SCAN run on L12 AgPt3, +2.25% strain along the [111] axis, no transverse cell relaxation finished: theoretical bandgap = 0.00 eV
v2-sregTM run on zirconium triselenide in P21/m, +1.6% strain along the [001] axis, no transverse cell relaxation finished: theoretical bandgap = 0.66 eV [observed: unstrained ZrSe3 (ZrSe3 type, P21/m): optical gap = 1.25 eV]
revTPSS run on B2 AlIr in Pm-3m, at p = 4 GPa finished: theoretical bandgap = 0.00 eV
optB88-vdW run on V4NiCoSe8 in P-1, at p = 15 GPa finished: theoretical bandgap = 0.00 eV
HSE06 run on Ag4CoY5 in P4/mmm finished: theoretical bandgap = 0.00 eV
r²SCAN50 run on indium monosulfide in Pnnm finished: theoretical bandgap = 4.81 eV [observed: band gap = 1.9 eV (orthorhombic)]
HISS run on Co2Te in Cmcm finished: theoretical bandgap = 0.00 eV
evGW@r²SCAN run on Nb6Mg3O11 in P-3m1, +1.5% biaxial strain in (10-10), no Poisson relaxation finished: theoretical bandgap = 1.38 eV
AM05 run on Al5Co4Ta in P4/mmm finished: theoretical bandgap = 0.00 eV
M11 run on Zn2SnGeW2O12 in P-3 finished: theoretical bandgap = 9.37 eV
HSE06 run on Pt2Co3Fe3 in Fmmm, -2.25% isotropic strain within the (010) plane finished: theoretical bandgap = 0.00 eV
TM run on Fe2Ni5Mn in I4/mmm, -3% isotropic strain within the (001) plane finished: theoretical bandgap = 0.00 eV